Simulation summary

C3H5AuClN in P21/m (under 2 GPa pressure) was studied in MACE-MPA-0+D3(BJ) (machine-learned potential), where its volume equals 11.5 A^3/atom.

Within HISS, Zn3Sn2Se2Te3 in C2/m (remark: doubtful: it relaxed to a cell whose proportions differ from the given one's by over 8%) is found to have a volume of 26.4 A^3/atom.